the aqueous equilibrium [Fe(H2O)6]²⁺ + NH2OH ⇌ [Fe(NH2OH)(H2O)5]²⁺ + H2O, ligand, in any protonation state: hydroxylamine by ωB97M-V/SMD//B3LYP-D4 with 12 explicit outer waters (remark: this method missed its lab check; the method's mean absolute error on like measurements is 1.8 log units) -> log stability constant (log₁₀ K) at 25 °C 4.9, standard Gibbs energy of reaction (Δ$_{r}$G°) at 25 °C -27.9 kJ/mol
[Fe(H$_{2}$O)$_{6}$]³⁺ + C$_{6}$H$_{4}$N$_{3}$⁻ ⇌ [Fe(C$_{6}$H$_{5}$N$_{3}$)(OH)(H$_{2}$O)$_{4}$]²⁺ + H$_{2}$O in water, ligand, in any protonation state: benzotriazole by ωB97M-V/SMD//B3LYP-D4 with 12 explicit outer waters (remark: this method missed its lab check; the method's mean absolute error on like measurements is 1.8 log units; a structure keeps a stray imaginary mode) -> log stability constant (log₁₀ K) at 25 °C 6.9, standard Gibbs energy of reaction (Δ$_{r}$G°) at 25 °C -39.1 kJ/mol
aqueous-phase ligand exchange [Cu(H$_{2}$O)$_{4}$]⁺ + C$_{6}$H$_{4}$N$_{3}$⁻ → [Cu(C$_{6}$H$_{4}$N$_{3}$)(H$_{2}$O)] + 3 H$_{2}$O, ligand, in any protonation state: benzotriazole by r2SCAN-D4/SMD//B3LYP-D4 with no outer waters (remark: the same calculation in ωB97M-V/SMD missed its lab check; the method's mean absolute error on like measurements is 8.8 log units) -> log stability constant (log₁₀ K) at 25 °C 13.6
reaction [MoCl(H$_{2}$O)$_{5}$]²⁺(aq) + Cl⁻(aq) ⇌ [MoCl$_{2}$(H$_{2}$O)$_{4}$]⁺(aq) + H$_{2}$O by LC-ωPBE-D3(BJ)/SMD//B3LYP-D4 with no outer waters (remark: the same calculation in ωB97M-V/SMD missed its lab check; the method's mean absolute error on like measurements is 8.8 log units) -> log stability constant (log₁₀ K) at 25 °C 11.6
H$_{2}$PO$_{4}$⁻ binding to [Sc(H$_{2}$O)$_{7}$]³⁺ in water to give [Sc(H$_{2}$PO$_{4}$)(H$_{2}$O)$_{5}$]²⁺ with release of 2 H$_{2}$O, ligand, in any protonation state: phosphate by DLPNO-CCSD(T)/CBS//B3LYP-D4 plus ωB97M-V/SMD solvation with no outer waters (remark: the same calculation in ωB97M-V/SMD missed its lab check; the method's mean absolute error on like measurements is 9.5 log units) -> log stability constant (log₁₀ K) at 25 °C 12.0
the aqueous equilibrium [Ru(H2O)6]³⁺ + C3H10N2 ⇌ [Ru(C3H10N2)(H2O)4]³⁺ + 2 H2O, ligand, in any protonation state: 1,3-diaminopropane by r2SCAN-D4/SMD//B3LYP-D4 with no outer waters (remark: the same calculation in ωB97M-V/SMD missed its lab check; the method's mean absolute error on like measurements is 8.8 log units) -> log stability constant (log₁₀ K) at 25 °C 29.7
complexation equilibrium [Zn(H$_{2}$O)$_{6}$]²⁺ + C$_{6}$H$_{5}$O⁻ ⇌ [Zn(C$_{6}$H$_{5}$O)(H$_{2}$O)$_{5}$]⁺ + H$_{2}$O in water, ligand, in any protonation state: phenolate by DLPNO-CCSD(T)/CBS//B3LYP-D4 plus ωB97M-V/SMD solvation with no outer waters (remark: the same calculation in ωB97M-V/SMD missed its lab check; the method's mean absolute error on like measurements is 9.5 log units) -> log stability constant (log₁₀ K) at 25 °C 8.4
the aqueous equilibrium [Hg(NH3)(H2O)5]²⁺ + NH3 ⇌ [Hg(NH3)2(H2O)2]²⁺ + 3 H2O by PBE0-D3(BJ)/SMD//B3LYP-D4 with 12 explicit outer waters (remark: the same calculation in ωB97M-V/SMD missed its lab check; the method's mean absolute error on like measurements is 2.2 log units) -> log stability constant (log₁₀ K) at 25 °C 9.1
the aqueous equilibrium [Pb(NH3)2(H2O)2]²⁺ + NH3 ⇌ [Pb(NH3)3(H2O)2]²⁺ by r2SCAN-D4/SMD//B3LYP-D4 with no outer waters (remark: the same calculation in ωB97M-V/SMD missed its lab check; the method's mean absolute error on like measurements is 8.8 log units) -> log stability constant (log₁₀ K) at 25 °C 2.1
the aqueous equilibrium [Pb(H2O)6]²⁺ + C2H3O2⁻ ⇌ [Pb(C2H3O2)(H2O)3]⁺ + 3 H2O, ligand, in any protonation state: acetate by r2SCAN-D4/SMD//B3LYP-D4 with no outer waters (remark: the same calculation in ωB97M-V/SMD missed its lab check; the method's mean absolute error on like measurements is 8.8 log units) -> log stability constant (log₁₀ K) at 25 °C 9.8
the aqueous equilibrium [Au(H2O)4]³⁺ + C6H5N3 ⇌ [Au(C6H5N3)(H2O)3]³⁺ + H2O, ligand, in any protonation state: benzotriazole by r2SCAN-D4/SMD//B3LYP-D4 with 12 explicit outer waters (remark: the same calculation in ωB97M-V/SMD missed its lab check; the method's mean absolute error on like measurements is 1.9 log units) -> log stability constant (log₁₀ K) at 25 °C 6.4
C$_{6}$H$_{8}$N$_{3}$O$_{2}$⁻ binding to [In(H$_{2}$O)$_{6}$]³⁺ in water to give [In(C$_{6}$H$_{8}$N$_{3}$O$_{2}$)(H$_{2}$O)$_{3}$]²⁺ with release of 3 H$_{2}$O, ligand, in any protonation state: L-histidinate by ωB97M-V/C-PCM//B3LYP-D4 with no outer waters (remark: the same calculation in ωB97M-V/SMD missed its lab check) -> log stability constant (log₁₀ K) at 25 °C 37.1
reaction [Ba(H$_{2}$O)$_{9}$]²⁺ + Cl⁻ ⇌ [BaCl(H$_{2}$O)$_{7}$]⁺ + 2 H$_{2}$O in aqueous solution by PBE0-D3(BJ)/SMD//B3LYP-D4 with 12 explicit outer waters (remark: the same calculation in ωB97M-V/SMD missed its lab check; the method's mean absolute error on like measurements is 2.2 log units; a structure keeps a stray imaginary mode) -> log stability constant (log₁₀ K) at 25 °C -1.4
the aqueous equilibrium [Cr(NH3)2(H2O)4]³⁺ + NH3 ⇌ [Cr(NH3)3(H2O)3]³⁺ + H2O by PBE0-D3(BJ)/SMD//B3LYP-D4 with 12 explicit outer waters (remark: the same calculation in ωB97M-V/SMD missed its lab check; the method's mean absolute error on like measurements is 2.2 log units) -> log stability constant (log₁₀ K) at 25 °C 2.7
the aqueous equilibrium [Fe(H2O)6]³⁺ + C2H4NO2⁻ ⇌ [Fe(C2H5NO2)(OH)(H2O)4]²⁺ + H2O, ligand, in any protonation state: glycinate by PBE0-D3(BJ)/SMD//B3LYP-D4 with 12 explicit outer waters (remark: the same calculation in ωB97M-V/SMD missed its lab check; the method's mean absolute error on like measurements is 2.2 log units) -> log stability constant (log₁₀ K) at 25 °C 10.0
[Au(H$_{2}$O)$_{4}$]³⁺ + NO$_{3}$⁻ ⇌ [Au(NO$_{3}$)(H$_{2}$O)$_{3}$]²⁺ + H$_{2}$O in water, ligand, in any protonation state: nitrate by PBE0-D3(BJ)/SMD//B3LYP-D4 with no outer waters (remark: the same calculation in ωB97M-V/SMD missed its lab check; the method's mean absolute error on like measurements is 8.8 log units) -> log stability constant (log₁₀ K) at 25 °C 11.4
aqueous equilibrium [PbCl2(H2O)] + Cl⁻ ⇌ [PbCl3(H2O)]⁻ by ωB97M-V/SMD//B3LYP-D4 with 12 explicit outer waters (remark: this method missed its lab check; the method's mean absolute error on like measurements is 1.8 log units) -> log stability constant (log₁₀ K) at 25 °C -0.6, standard Gibbs energy of reaction (Δ$_{r}$G°) at 25 °C 3.2 kJ/mol
the aqueous equilibrium [Ru(H2O)6]³⁺ + C2H3N3 ⇌ [Ru(C2H3N3)(H2O)5]³⁺ + H2O, ligand, in any protonation state: 1,2,3-triazole by LC-ωPBE-D3(BJ)/SMD//B3LYP-D4 with no outer waters (remark: the same calculation in ωB97M-V/SMD missed its lab check; the method's mean absolute error on like measurements is 8.8 log units) -> log stability constant (log₁₀ K) at 25 °C 9.9
aqueous equilibrium [Co(H2O)6]²⁺ + C10H12N2O8⁴⁻ ⇌ [Co(C10H12N2O8)(H2O)]²⁻ + 5 H2O, ligand, in any protonation state: ethylenediaminetetraacetate by ωB97M-V/C-PCM//B3LYP-D4 with no outer waters (remark: the same calculation in ωB97M-V/SMD missed its lab check) -> log stability constant (log₁₀ K) at 25 °C 54.8
substitution equilibrium [Co(H$_{2}$O)$_{6}$]³⁺ + Cl⁻ ⇄ [CoCl(H$_{2}$O)$_{5}$]²⁺ + H$_{2}$O in aqueous medium by r2SCAN-D4/SMD//B3LYP-D4 with no outer waters (remark: the same calculation in ωB97M-V/SMD missed its lab check; the method's mean absolute error on like measurements is 8.8 log units) -> log stability constant (log₁₀ K) at 25 °C 15.7
the aqueous equilibrium [Co(H2O)6]²⁺ + CH3O3S⁻ ⇌ [Co(CH3O3S)(H2O)5]⁺ + H2O, ligand, in any protonation state: methanesulfonate by PBE0-D3(BJ)/SMD//B3LYP-D4 with no outer waters (remark: the same calculation in ωB97M-V/SMD missed its lab check; the method's mean absolute error on like measurements is 8.8 log units) -> log stability constant (log₁₀ K) at 25 °C 2.7
the aqueous equilibrium [Co(H2PO4)(H2O)5]⁺ + H2PO4⁻ ⇌ [Co(H2PO4)2(H2O)4] + H2O, ligand, in any protonation state: phosphate by ωB97M-V/SMD//B3LYP-D4 with 12 explicit outer waters (remark: this method missed its lab check; the method's mean absolute error on like measurements is 1.8 log units) -> log stability constant (log₁₀ K) at 25 °C 1.5, standard Gibbs energy of reaction (Δ$_{r}$G°) at 25 °C -8.4 kJ/mol
ligand-exchange equilibrium [Ni(H$_{2}$O)$_{6}$]²⁺ + C$_{2}$H$_{6}$O$_{2}$ ⇌ [Ni(C$_{2}$H$_{6}$O$_{2}$)(H$_{2}$O)$_{4}$]²⁺ + 2 H$_{2}$O in water, ligand, in any protonation state: ethylene glycol by ωB97M-V/SMD//B3LYP-D4 with 12 explicit outer waters (remark: this method missed its lab check; the method's mean absolute error on like measurements is 1.8 log units) -> log stability constant (log₁₀ K) at 25 °C 1.7, standard Gibbs energy of reaction (Δ$_{r}$G°) at 25 °C -9.8 kJ/mol
the aqueous equilibrium [Cu(HO2)2(H2O)3] + HO2⁻ ⇌ [Cu(HO2)3(H2O)]⁻ + 2 H2O, ligand, in any protonation state: peroxide by PBE0-D3(BJ)/SMD//B3LYP-D4 with no outer waters (remark: the same calculation in ωB97M-V/SMD missed its lab check; the method's mean absolute error on like measurements is 8.8 log units) -> log stability constant (log₁₀ K) at 25 °C 10.5